DFT results

| compound | symmetry | system | theory | remark | conduction-band effective mass [m₀] | measured |
|---|---|---|---|---|---|---|
| wurtzite AlN | P63mc | +2% uniaxial strain along [11-20] | r2SCAN meta-GGA | - | 0.31 | - |
| AlGa2InO6 | Cm | +2% uniaxial strain along [001], other dimensions held | DFT (PBE) | - | 0.24 | - |
| InN5Sc4 | R-3m | - | DFT (PBE) | - | 0.39 | - |
| Ca2GeN4Ti | I-4 | -3% biaxial strain in the (001) plane | DFT-LDA | - | 0.95 | - |
| tetragonal GeO2 | - | -3% biaxial strain in the (001) plane | DFT (PBEsol) | - | 0.22 | - |
| BaO3Ti | Pm-3m | on the lattice of PbTiO3 | DFT (PBE) | - | 0.59 | unstrained BaO3Ti (P4mm): electron mass 6.5 m_e |
| GeSi5 | Imm2 | - | r2SCAN meta-GGA | doubtful | 0.27 | - |
| AlBN2 | P-6m2 | - | DFT-LDA | - | 0.72 | - |
| S2Se4Zr3 | P-3m1 | - | r²SCAN+D3(BJ) | - | 0.54 | - |
| BrINbO | - | 2D form, +1.5% biaxial strain in its plane | DFT (PBEsol) | - | 0.63 | - |
| GeSi7 | Amm2 | -0.5% biaxial strain in the (100) plane | DFT-LDA | doubtful | 0.31 | - |
| Sn3S5Se | P3m1 | - | PBEsol+D3(BJ) | - | 0.35 | - |